Computed values

N occupying the oxygen site in a-InGaZnO4 (relative to half a molecule each of N2 and O2, electron chemical potential at the CBM, O site with original nearest neighbours Ga at 1.84, 1.88 Å and Zn at 2.03 Å) was studied in HSE06 (remark: a learned potential made the glass; not checked against measurements, and a related check on crystals missed; a single hole may be bound too weakly; one site in one model), where its defect formation energy E^f[X^q] for q = 0 equals 4.82 eV.
cyclo-[CCHCHCHCH] on Si-terminated TaSi2(10-12) was studied in r2SCAN+rVV10//rev-vdW-DF2 (remark: the same calculation in rev-vdW-DF2 missed its lab check), where its formation energy (reference species: CH4(g), H2(g)) equals 5.96 eV.
CH2 adsorbed on Si-terminated tetragonal MoSi2(112) was studied in optB88-vdW//rev-vdW-DF2 (remark: the same calculation in rev-vdW-DF2 missed its lab check), where its formation energy (reference species: CH4(g), H2(g)) equals 0.58 eV.
C2H5 on Ni/Si-terminated NiSi(111) was studied in optB88-vdW//rev-vdW-DF2 (remark: the same calculation in rev-vdW-DF2 missed its lab check), where its formation energy (reference species: CH4(g), H2(g)) equals 0.12 eV.
SiSiSi/Rh(211) was studied in optB88-vdW//rev-vdW-DF2 (remark: the same calculation in rev-vdW-DF2 missed its lab check; an adsorbate's atoms are at most weakly bonded to each other), where its formation energy (reference species: SiH4(g), H2(g)) equals -6.28 eV.
Within r2SCAN+rVV10//rev-vdW-DF2, CH2 adsorbed on the Ir(111) surface precovered with 7.8 × 10^14 CH3/cm² (slab cell with a surface area of 1.03 nm²) (remark: the same calculation in rev-vdW-DF2 missed its lab check on clean surfaces; the layer rearranges into a higher form than its reference, and a lower one may exist; an adsorbed state may be short-lived) is found to have a formation energy (reference species: CH4(g), H2(g)) of 1.48 eV and a weakening of adsorption relative to the clean surface (positive if weaker) of 0.83 eV.
Within r2SCAN, an interstitial O2 molecule in amorphous In-Ga-Zn oxide (In:Ga:Zn = 2:1:1) (adjacent to a void, where the charge 0 state is a triplet O2 molecule with no metal bound to either O, Fermi energy at the conduction band edge, relative to gaseous O2) (remark: a learned potential made the glass; not checked against measurements, and a related check on crystals missed; without dispersion; one site in one model; in a larger cell the conduction band may take its electrons) is found to have a defect formation energy E^f[X^q] for q = -2 of 0.06 eV.
Within optB88-vdW//rev-vdW-DF2, O adatom on Ru(0001) precovered with 3.9 O atoms per nm² (slab cell with a surface area of 1.02 nm²) (remark: the same calculation in rev-vdW-DF2 missed its lab check on clean surfaces) is found to have a formation energy (reference species: H2O(g), H2(g)) of -0.13 eV and a weakening of adsorption relative to the clean surface (positive if weaker) of 0.55 eV.
O vacancy in the vicinity of the a-InGa3Zn2O8/a-Al2O3 interface (5.0 Å deep in a-InGa3Zn2O8 from interface 2, bonded to 2 Ga and 2 Zn, for E_F at the valence band edge of a-InGa3Zn2O8 and O2 molecules as the reservoir) was studied in HISS (remark: one site in one model; not converged with the cell's size; a lower structure may be missing; not checked against measurements), where its E^f (q = +2) equals -3.00 eV.
CHNH2 on the Sc/Si-terminated ScSi(010) surface (c < a < b setting) was studied in optB88-vdW//rev-vdW-DF2 (remark: the same calculation in rev-vdW-DF2 missed its lab check), where its formation energy relative to CH4(g), NH3(g) and H2(g) equals 1.33 eV.
Within optB88-vdW//rev-vdW-DF2, atomic phosphorus adsorbed on Al-terminated Al3Ti(110) (remark: the same calculation in rev-vdW-DF2 missed its lab check) is found to have a formation energy (reference species: PH3(g), H2(g)) of -1.01 eV.
N occupying the oxygen site in a-In2O3 (O site whose first shell was In at 2.06, 2.13, 2.21 and 2.44 Å, electron chemical potential at the CBM, atomic chemical potentials set by ½N2 and ½O2) was studied in r2SCAN (remark: a learned potential made the glass; not checked against measurements, and a related check on crystals missed; one site in one model), where its defect formation energy E^f[X^q] for q = -1 equals 4.50 eV.
the Mo2N(001) slab (β phase, Mo/N termination) with Mo(NH)(CO) adsorbed was studied in r2SCAN+rVV10//rev-vdW-DF2 (remark: the same calculation in rev-vdW-DF2 missed its lab check), where its formation energy referenced to solid Mo and gas-phase CH4, H2O, NH3 and H2 equals 1.49 eV.
atomic Ti adsorbed on Si-terminated C54-TiSi2(111) precovered with 2.2 Ti(Cp) per nm² (slab cell with a surface area of 1.82 nm²) was studied in r2SCAN+rVV10//rev-vdW-DF2 (remark: the same calculation in rev-vdW-DF2 missed its lab check on clean surfaces; the program warned about an electronic state), where its formation energy against Ti(s) equals -0.13 eV.
Within optB88-vdW//rev-vdW-DF2, CH2CH adsorbed on Mo(110) (remark: the same calculation in rev-vdW-DF2 missed its lab check; some starts fell apart, so it may be short-lived) is found to have a formation energy (reference species: CH4(g), H2(g)) of 0.88 eV.
CH3CO adsorbed on Cu(111) was studied in RPBE//rev-vdW-DF2 (remark: the same calculation in rev-vdW-DF2 missed its lab check), where its formation energy relative to CH4(g), H2O(g) and H2(g) equals 3.45 eV.
near-interfacial oxygen vacancy in the Al2O3/GaN(0001) system (depth 3.1 Å in a-Al2O3 from interface 1 with the Ga face (0001) of GaN, site with 3 Al neighbours, E_F = E_V(GaN), referenced to isolated O2 molecules) was studied in r2SCAN (remark: one site in one model; not converged with the cell's size; a lower structure may be missing; not checked against measurements), where its E^f (q = +2) equals 2.20 eV.
Ta(CH3)2Cl adsorbed on the Al-terminated Al3Ta(110) surface was studied in rev-vdW-DF2 (remark: this method missed its lab check), where its formation energy taking Ta(s), CH4(g), HCl(g) and H2(g) as the reference states equals -0.02 eV.
Within rev-vdW-DF2, Ta(HBr)NBr on N-terminated ε-TaN(10-11) (remark: this method missed its lab check; some starts fell apart, so it may be short-lived) is found to have a formation energy taking Ta(s), HBr(g), NH3(g) and H2(g) as the reference states of -3.55 eV.
SiH3SiH2SiH2* on mixed Ru/Si-terminated RuSi(110) (CsCl structure) was studied in r2SCAN+rVV10//rev-vdW-DF2 (remark: the same calculation in rev-vdW-DF2 missed its lab check; an adsorbate has partly split), where its formation energy (reference species: SiH4(g), H2(g)) equals -3.55 eV.
CH2OH adsorption on Ni-terminated δ-Ni2Si(100), axes ordered b < a < c was studied in optB88-vdW//rev-vdW-DF2 (remark: the same calculation in rev-vdW-DF2 missed its lab check), where its formation energy relative to CH4(g), H2O(g) and H2(g) equals 1.05 eV.
oxygen interstitial defect in a-In-Zn-O, In/Zn = 5/1 (at a site where it rests at charge 0 as a peroxide ion, with O bonded to In at 2.11 Å, In at 2.27 Å, and O bonded to Zn at 2.15 Å, In at 2.23 Å, In at 2.23 Å, Fermi level at the conduction band minimum, against ½O2) was studied in DD-PBE0 (remark: a learned potential made the glass; not checked against measurements, and a related check on crystals missed; one site in one model), where its defect formation energy E^f[X^q] for q = 0 equals 0.45 eV and its defect formation energy E^f[X^q] for q = -2 equals -0.71 eV.
Within r2SCAN+rVV10//rev-vdW-DF2, CHC_ad on the mixed Co–Si termination of CoSi(100) already covered by Si adatoms at an areal density of 12.8 nm⁻² (slab cell with a surface area of 1.17 nm²) (remark: the same calculation in rev-vdW-DF2 missed its lab check on clean surfaces; the slab's lower magnetic state isn't used) is found to have a formation energy (reference species: CH4(g), H2(g)) of 3.55 eV and a weakening of adsorption relative to the clean surface (positive if weaker) of 0.04 eV.
Within HSE06, interstitial H in amorphous In-Ga-Zn-O with an In:Ga:Zn atomic ratio of 1:3:6 (mean over 4 sites with 1 In + 1 Zn around the site, Fermi level at the conduction band minimum, against ½H2) (remark: a learned potential made the glass; not checked against measurements) is found to have an E_form at charge -1 (only hydride sites included at charge -1) of 0.56 eV.
WCl2 adsorbed on W(110) was studied in optB88-vdW//rev-vdW-DF2 (remark: the same calculation in rev-vdW-DF2 missed its lab check), where its formation energy E_f with respect to solid tungsten and gaseous HCl and H2 equals -2.87 eV.
(O2)_i in a-InZnO (In:Zn = 1:2) (at a site beside a void where it rests at charge -1 as a superoxide ion, with O bonded to Zn at 2.08 Å, Zn at 2.15 Å, Zn at 2.49 Å, and O bonded to In at 2.22 Å, In at 2.47 Å, Fermi level at the conduction band minimum, against O2 gas) was studied in HSE06 (relaxed in HSE06) (remark: a learned potential made the glass; not checked against measurements, and a related check on crystals missed; without dispersion; one site in one model; includes a lasting rearrangement of the glass), where its defect formation energy E^f[X^q] for q = -1 equals 0.79 eV.
fluorine interstitial defect in a-In-Zn-O, In/Zn = 1/1 (at a site where it rests at charge -1 as a fluoride ion, with F bonded to Zn at 2.18 Å, In at 2.22 Å, In at 2.36 Å, In at 2.46 Å, Fermi level at the conduction band minimum, against ½F2) was studied in DD-PBE0 (remark: a learned potential made the glass; not checked against measurements; one site in one model), where its defect formation energy E^f[X^q] for q = -1 equals -3.47 eV.
interstitial Cl in amorphous In-Ga-Zn oxide (In:Ga:Zn = 2:2:1) (at a site where it rests at charge -1 as a chloride ion, with Cl bonded to In at 2.60 Å, In at 2.61 Å, In at 2.65 Å, In at 2.86 Å, Fermi level at the conduction band minimum, against ½Cl2) was studied in HSE06 (remark: a learned potential made the glass; not checked against measurements; one site in one model), where its defect formation energy E^f[X^q] for q = -1 equals -0.82 eV.
Within HSE06 (relaxed in HSE06), substitutional Cl at the O site in a-InGaZnO with In:Ga:Zn = 2:3:1 (on the oxygen site formerly bound to gallium at 1.86 Å, zinc at 2.05 Å and indium at 2.10 and 2.30 Å, Fermi energy at the conduction band edge, with respect to ½Cl2 and ½O2) (remark: a learned potential made the glass; not checked against measurements; one site in one model; the ion has left its site, so it's more like an interstitial near a neutral vacancy) is found to have a defect formation energy E^f[X^q] for q = -1 of 3.24 eV.
Within HSE06, substitutional N at the O site in a-InGaZnO with In:Ga:Zn = 2:1:3 (O site, pre-defect bonds 1.94/1.97 Å to Zn and 2.12/2.27 Å to In, E_F = E_C, vs. ½N2 and ½O2) (remark: a learned potential made the glass; not checked against measurements, and a related check on crystals missed; one site in one model) is found to have a defect formation energy E^f[X^q] for q = +1 of 5.63 eV and a defect formation energy E^f[X^q] for q = -1 of 4.06 eV.
an interstitially incorporated O2 molecule in amorphous-phase Ga2O3 (adjacent to a void, where the charge 0 state is a triplet O2 molecule with no metal bound to either O, Fermi energy at the conduction band edge, relative to gaseous O2) was studied in HISS (remark: a learned potential made the glass; not checked against measurements, and a related check on crystals missed; without dispersion; one site in one model), where its defect formation energy E^f[X^q] for q = 0 equals 0.10 eV, its defect formation energy E^f[X^q] for q = -1 equals -0.56 eV and its defect formation energy E^f[X^q] for q = -2 equals -1.78 eV.
Within r2SCAN, a near-interface interstitial H atom in the pseudomorphic Al0.25Ga0.75N-on-GaN(0001) stack (2.5 Å into the Al0.25Ga0.75N from interface 1, the Ga face, (0001), of GaN against Al0.25Ga0.75N, bonded to 1 Ga + 1 N at charge +1, bonded to 1 Al + 2 Ga at charge -1, Fermi level at the VBM of GaN, against H2 molecules) (remark: one site in one model; not checked against measurements) is found to have an E^f (q = 0) of 2.92 eV and an E^f (q = -1) of 4.36 eV.